V₂Bi₂₄O₄₁ [No. 5] was studied in DFT (r2SCAN), where its magnetic moment equals 0.00 μ_B/atom.

Within DFT (r2SCAN), C14 MgCo2 [P63/mmc] is found to have a magnetic moment of 1.07 μ_B/atom.

Ba₄Mn₃GaP₈O₂₈ [No. 1] was studied in r2SCAN+U (remark: the magnetic order is undecided), where its magnetic moment equals 0.14 μ_B/atom.

Within r2SCAN+U+rVV10, TiP2O7 [R3] is found to have a magnetic moment of 0.00 μ_B/atom.

Within HSE06+D3, WCs₂S₄ [No. 62] is found to have a magnetic moment of 0.00 μ_B/atom.

Within r2SCAN+rVV10, Mg3AlSb2P [C2221] is found to have a magnetic moment of 0.00 μ_B/atom.

Sn₄CdIr₃ [No. 31] was studied in DFT-LDA, where its magnetic moment equals 0.00 μ_B/atom.

Within DFT (r2SCAN), Ta₄TiN₅ [No. 194] is found to have a magnetic moment of 0.00 μ_B/atom.

Within DFT (r2SCAN), RuGd₂O₆ [No. 147] is found to have a magnetic moment of 0.00 μ_B/atom.

BiPb₃Te₄ [No. 221] was studied in DFT (r2SCAN) (remark: the magnetic order is undecided), where its magnetic moment equals 0.01 μ_B/atom.

MnCoO₂ [No. 122] was studied in r2SCAN+U, where its magnetic moment equals 0.50 μ_B/atom.

AgScC₂O₆ [No. 176] was studied in DFT (r2SCAN), where its magnetic moment equals 0.00 μ_B/atom.